Simulation summary

2H-MoSe₂, Cu_Mo center by HSE06 (remark: this method missed its lab check) => highest thermodynamically stable charge state 0.00 e, lowest value of q among the stable charge states -2 e
ScAl in Pm3̄m, vacancy-mediated Co diffusion, on the Sc sublattice, in a pair with one Sc vacancy by PBEsol on r2SCAN geometries (remark: not checked against measurements; the whole cell distorts, so it may depend on the cell's size; activation energies built on it missed their lab check) => migration barrier in all three dimensions 1.48 eV, peak energy of the highest impurity–vacancy exchange step, measured from the most strongly bound impurity–vacancy pair 1.52 eV
a Si vacancy near the interface of Si3N4 on Si(111), 4.6 Å into the Si from interface 1, at a site bonded to 4 Si by HSE06 (remark: one site in one model; a nearby site is lower; a lower state of another sort isn't counted; this method missed its lab check) => effective correlation energy U_eff at charge state +1 0.34 eV, effective correlation energy U_eff at charge state 0 0.78 eV
O vacancy with 2 of its neighboring O swapped for 2 N, near the a-HfO₂/a-In₃GaZn₂O₈ interface, in the amorphous HfO₂, 0.1 Å away from interface 1 by HSE06 (remark: one site in one model; a lower state of another sort isn't counted; a lower structure may be missing; involves a charge at which two N have bonded as N2 or its anion; the defect moves or rebonds away from this site; not checked against measurements) => passivation energy relative to N₂ and O₂ molecular reservoirs (negative = exothermic), EF at midgap of amorphous In₃GaZn₂O₈ 6.00 eV
hydroxylated monoclinic (1̄11) HfO₂ with surface densities of 2.3 × 10¹⁴ cm⁻² terminal OH, 2.3 × 10¹⁴ cm⁻² bridging OH and 2.3 × 10¹⁴ cm⁻² H₂O, surface Hf atom (bonded to 6 O, and to N of the adsorbate; 1.9 Å below the adsorbate-free surface's top heavy atom) beside intact adsorbed pyridine, surface coverage 0.76 nm⁻² by r2SCAN+rVV10 => shortest Hf-O bond distance 2.05 Å, d_max(Hf–O) 2.19 Å, length of the Hf-N bond to the adsorbed species 2.48 Å
PtAl₂ in Fm3̄m, self-supporting film (orientation (100), thickness 0.49 nm), 3 atomic planes, top and bottom surfaces terminated by aluminum by PBEsol + non-self-consistent spin-orbit coupling on rescaled r2SCAN geometries => density of states at the Fermi level 0.332 states/(eV atom)
unsaturated Si bond on an Si atom bonded to one Ge, one O and one Si near the interface of HfO₂/SiO₂ on Si₀.₅Ge₀.₅(001) with the in-plane lattice constant of Si, 0.4 Å into the Si0.5Ge0.5 from interface 4, the lower (001) face of Si0.5Ge0.5 against SiO2, total charge -1, reaction: Si-H + H in a bond of the channel → bare Si + H2 by r²SCAN (remark: one path at one site in one model; the bonds that change differ from those named; the same calculation in HSE06 missed its lab check) => energy of the initial state relative to the neutral dangling bond alone, H2 in the gas and an electron at the conduction edge of Si0.5Ge0.5 -0.92 eV, energy of the transition state relative to the neutral dangling bond alone, H2 in the gas and an electron at the conduction edge of Si0.5Ge0.5 0.48 eV, energy of the final state relative to the neutral dangling bond alone, H2 in the gas and an electron at the conduction edge of Si0.5Ge0.5 -0.06 eV
Ga on As's site near the interface of pseudomorphic Al0.25Ga0.75As on GaAs(001), 0.9 Å into the GaAs from interface 1, at a site bonded to 4 Ga by HSE06 (remark: one site in one model; shallow levels aren't counted) => energetically favoured charge state with EF at the top of the GaAs valence band 1 e, thermodynamically stable charge state at EF = E_CBM in GaAs -2 e
In-Ga-Zn oxide (amorphous, 1:4:1 metal atomic ratio), O atom (bonded to 2 In and 1 Ga; 2.92 Å from the defect) at an O vacancy holding one H (charge +1; as H on metal; the missing O was bonded to 1 In and 2 Ga; nearest metals Ga at 2.0 Å, In at 2.1 Å, Ga at 2.2 Å, Ga at 3.1 Å and In at 3.6 Å) by LAK on r2SCAN geometries (remark: such values missed their lab check; a learned potential made the glass) => oxygen-17 quadrupolar coupling C_Q 4.33 MHz
beta-Ga₂O₃ in C2/m, W_Ga center, charge +1, spin 1, on the Ga site with 6 O at a mean 2.00 Å, about C1 symmetry, nucleus: Ga with 6 O at 1.92 to 2.08 Å, 3.1 Å from the atom with the most spin by PBEsol on HSE06 geometries => nuclear quadrupole coupling constant (NQCC) of gallium-69 10.9 MHz, spin density integrated over the atom's Voronoi cell 0.021 electrons
amorphous TiSi2O6, one He atom, at one cell's bottleneck, in a ring of 2 Ti, 4 Si and 6 O atoms, centred 2 Å from the nearest atom of the undisturbed glass, closest contact He to O 2.32 Å by r2SCAN on r2SCAN+rVV10 geometries (remark: not checked against measurements; a learned potential made the glass) => percolation barrier for permeation through the glass, measured from the free gas 0.30 eV
amorphous In-Zn oxide (In:Zn = 1:1), In atom (bonded to 5 O; 2.60 Å from the defect) at interstitial H (charge +1; as a hydroxyl; nearest metals In at 2.6 Å, Zn at 2.6 Å, In at 2.6 Å, In at 2.7 Å and In at 3.2 Å) by r²SCAN (remark: not checked against measurements; a learned potential made the glass; without the cell's charged background, about 0.2 eV higher per unit of positive charge; with the core hole its sign may differ) => initial-state chemical shift of the In 1s binding energy from its mean in the defect-free film 0.44 eV, initial-state In 1s core-level binding energy shift relative to the same atom in the defect-free structure 0.13 eV